1. InGaZnO4 (space group P2/m, #10), F substituting for O neighboring Li substituting for Zn, Ga and Zn ordered in rows, charge 0, on the O site with 1 Zn at 1.98 Å and 3 In at 2.15 to 2.17 Å, atom: O with 2 Ga at 1.87 Å, 1 Li at 1.97 Å and 1 Zn at 2.28 Å, 2.0 Å from the defect: r2SCAN ΔSCF (remark: such values missed their lab check) core-level O 1s binding-energy shift (relative to the same site in the perfect crystal) -0.48 eV, core-level O 1s binding-energy shift (relative to the mean over O's sites in the perfect crystal) -0.22 eV, initial-state part of the O 1s shift (relative to the same site in the perfect crystal) -0.58 eV, final-state (screening) part of the O 1s shift (relative to the same site in the perfect crystal) 0.10 eV
2. reactant complex (RC) of the oxidative addition Co(CO)2(NO)(g) + CH3OH(g) → CoH(CH3O)(CO)2(NO)(g), singlet: ωB97X-D3(BJ) (remark: spin-contaminated) O-H distance (bond that the reaction breaks) 0.96 Å, O-H Mayer bond order (bond that the reaction breaks) 0.96, Co-O distance (bond that the reaction forms) 2.17 Å, Co-O Mayer bond order (bond that the reaction forms) 0.23, Co-H distance (bond that the reaction forms) 2.61 Å, Co-H Mayer bond order (bond that the reaction forms) 0.00
3. TiN (100), bare, reaction Ru(dmbd)(CO)3 → Ru(CO)3* + dmbd* (Ru(dmbd)(CO)3 = tricarbonyl(2,3-dimethylbutadiene)ruthenium) at a full inhibitor layer of butylphosphonic acid (bound by BuPO3H2 → PC4H10O3* + ½ H2; 5.6 per nm²), less one molecule per cell,, 1.78 nm² cell, gas at 10 Pa: transition-state theory on r2SCAN+rVV10 (remark: not checked against measurements; a surface atom is drawn up, over an unknown barrier; from a constrained structure, not a true saddle; its electronic state is in doubt; the top may be a constrained point on the way into the layer; with estimated vibrations) log10 of the prefactor of the reaction from the adsorbed state in s⁻¹ (250 °C) 11.8, log10 of the rate constant of the reaction from the adsorbed state in s⁻¹ (250 °C) -65.8
4. neutral S atom interacting with a neutral Bi atom in vacuum, lowest electronic state found, relative to the separate atoms: scalar-relativistic MP2 (remark: not checked against measurements; lacks spin-orbit coupling, which matters here) interaction energy (1.6 Å apart) 11.54 eV, interaction energy (1.8 Å apart) 2.193 eV, interaction energy (2 Å apart) -1.715 eV
5. As substituting for Si at the coincidence interface of tetragonal MoSi2(110) with β-Si3N4(0001), substituting for Si 3.4 Å from the interface plane, one solute atom per 0.53 nm², matched at 3:1 surface cells, rotated by 29.9°, Si3N4 strained by 3.1% and 2.8%: r2SCAN meta-GGA (remark: not checked against measurements; an idealized interface, with no sites tried inside the Si3N4) segregation energy from a substitutional site in bulk MoSi2 (negative if bound) -0.56 eV
6. amorphous In-Ga-Zn oxide (In:Ga:Zn = 2:2:1), O atom (bonded to 2 In and 1 Ga at 1.80 to 2.12 Å) (the higher in coupling of 2 such), defect-free, quenched sample 2: HSE06 on r2SCAN geometries (remark: such values missed their lab check; a learned potential made the glass) quadrupole coupling C_Q of ¹⁷O 4.53 MHz
7. HCl* dissociation to Cl* and H* on γ-TiAl(110) with Al termination: harmonic transition-state theory on r2SCAN+rVV10//rev-vdW-DF2 (remark: the same calculation in rev-vdW-DF2 missed its lab check on barriers; the slab's lower magnetic state isn't used) log10 of the forward rate constant in s⁻¹ (200 °C) 11.8, log10 of the forward rate constant in s⁻¹ (300 °C) 11.8, log10 of the forward rate constant in s⁻¹ (400 °C) 11.8, log10 of the backward rate constant in s⁻¹ (300 °C, per site at unit coverages) -2.2, log10 of the reaction probability per collision from the gas (300 °C) -0.4
8. antipolar orthorhombic (Pbca) ZrO2 with In on 6.25% of the cation sites and compensating vacancies on 1.56% of the O sites, stress-free, one quasi-random Zr30In2O63 cell: DFT (PBEsol) (remark: not checked against measurements) shortest edge of the pseudocubic cell 5.030 Å, middle edge of the pseudocubic cell 5.092 Å, longest edge of the pseudocubic cell 5.249 Å